Simulation summary

a-InGaO (In:Ga = 1:5), Ga atom (neighbours O at 1.85, 1.93, 1.95 and 2.05 Å; H at 1.65 Å; nearest metal Ga at 2.85 Å; 1.65 Å from the defect) at an O vacancy with two H 4.0 and 5.8 Å away (charge +2; as one H on metal and a hydroxyl; the missing O was bonded to 3 Ga; the metals nearest to the vacant site are Ga at 2.1 Å, Ga at 2.2 Å, Ga at 2.6 Å, Ga at 2.8 Å and Ga at 3.0 Å) | r2SCAN (remark: not checked against measurements; a learned potential made the glass; includes a lasting rearrangement of the glass; without the cell's charged background, about 0.2 eV higher per unit of positive charge; with the core hole its sign may differ) | initial-state Ga 1s core-level binding energy shift relative to the Ga average in the defect-free film: 0.24 eV | change in the atom's initial-state Ga 1s binding energy on introducing the defect: -0.24 eV
a-In–Ga–Zn–O with cation ratio In:Ga:Zn = 1:4:1, Ga atom (neighbours O at 1.83, 1.84, 1.85 and 1.89 Å; nearest metal Zn at 3.24 Å), defect-free, quenched sample 3 | r2SCAN (remark: not checked against measurements; a learned potential made the glass) | initial-state Ga 1s core-level binding energy shift relative to the Ga average in the defect-free film: -0.04 eV
amorphous In-Ga-Zn oxide (In:Ga:Zn = 2:1:2), Ga atom (bonded to 4 O; 3.58 Å from the defect) at interstitial H (charge -1; as a hydroxyl; nearest metals Zn at 2.6 Å, Zn at 2.7 Å, In at 2.7 Å, Ga at 3.0 Å and Zn at 3.2 Å) | r2SCAN (remark: not checked against measurements; a learned potential made the glass; it may ionize in a larger cell; metals trap two of the electrons, and in HSE06 such forms are almost never as stable as charge +1; includes a lasting rearrangement of the glass; without the cell's charged background, about 0.2 eV higher per unit of positive charge; with the core hole its sign may differ) | initial-state Ga 1s core-level binding energy shift relative to the Ga average in the defect-free film: 0.01 eV | change in the atom's initial-state Ga 1s binding energy on introducing the defect: 0.03 eV
a-GaZnO (Ga:Zn = 5:1), Ga atom (bonded to 4 O; 3.96 Å from the defect) at an O vacancy holding one H (charge +1; as H on metal; the missing O was bonded to 3 Ga; nearest metals Ga at 1.8 Å, Ga at 2.3 Å, Ga at 3.1 Å, Zn at 3.1 Å and Ga at 3.5 Å) | r2SCAN (remark: not checked against measurements; a learned potential made the glass; without the cell's charged background, about 0.2 eV higher per unit of positive charge; with the core hole its sign may differ) | initial-state Ga 1s core-level binding energy shift relative to the Ga average in the defect-free film: 0.38 eV | change in the atom's initial-state Ga 1s binding energy on introducing the defect: 0.31 eV
a-In–Ga–Zn–O with cation ratio In:Ga:Zn = 1:3:2, Ga atom (bonded to 5 O; to 4 O without the defect; 2.87 Å from the defect) at interstitial H (charge -1; as a hydroxyl; nearest metals Ga at 2.5 Å, Zn at 2.5 Å, Zn at 2.6 Å, Ga at 2.7 Å and In at 2.9 Å) | r2SCAN (remark: not checked against measurements; a learned potential made the glass; metals trap two of the electrons, and in HSE06 such forms are almost never as stable as charge +1; includes a lasting rearrangement of the glass; without the cell's charged background, about 0.2 eV higher per unit of positive charge; with the core hole its sign may differ) | initial-state Ga 1s core-level binding energy shift relative to the Ga average in the defect-free film: -0.32 eV | change in the atom's initial-state Ga 1s binding energy on introducing the defect: -0.26 eV
a-InGaO (In:Ga = 1:2), Ga atom (bonded to 5 O; to 4 O without the defect; 3.21 Å from the defect) at an O vacancy (charge 0; the missing O was bonded to 3 Ga; nearest metals Ga at 1.5 Å, Ga at 1.5 Å, Ga at 2.4 Å, Ga at 3.0 Å and Ga at 3.0 Å) | r2SCAN (remark: not checked against measurements; a learned potential made the glass; with the core hole its sign may differ) | initial-state Ga 1s core-level binding energy shift relative to the Ga average in the defect-free film: -0.69 eV | change in the atom's initial-state Ga 1s binding energy on introducing the defect: -0.34 eV
a-InGaO (In:Ga = 1:1), Ga atom (bonded to 4 O; 3.12 Å from the defect) at interstitial H (charge -1; as a hydroxyl; nearest metals Ga at 2.6 Å, In at 2.6 Å, In at 2.6 Å, Ga at 3.1 Å and In at 3.2 Å) | r2SCAN (remark: not checked against measurements; a learned potential made the glass; it may ionize in a larger cell; metals trap two of the electrons, and in HSE06 such forms are almost never as stable as charge +1; includes a lasting rearrangement of the glass; without the cell's charged background, about 0.2 eV higher per unit of positive charge; with the core hole its sign may differ) | initial-state Ga 1s core-level binding energy shift relative to the Ga average in the defect-free film: -0.13 eV | change in the atom's initial-state Ga 1s binding energy on introducing the defect: -0.05 eV
a-GaZnO (Ga:Zn = 1:1), Ga atom (bonded to 3 O; to 4 O without the defect; 1.54 Å from the defect) at an O vacancy with one H 3.9 Å away (charge -1; as H on metal; the missing O was bonded to 3 Ga; the metals nearest to the vacant site are Ga at 1.3 Å, Ga at 1.5 Å, Zn at 1.8 Å, Zn at 3.2 Å and Zn at 3.3 Å) | r2SCAN (remark: not checked against measurements; a learned potential made the glass; metals trap two of the electrons; without the cell's charged background, about 0.2 eV higher per unit of positive charge; with the core hole its sign may differ) | initial-state Ga 1s core-level binding energy shift relative to the Ga average in the defect-free film: 0.07 eV | change in the atom's initial-state Ga 1s binding energy on introducing the defect: 0.33 eV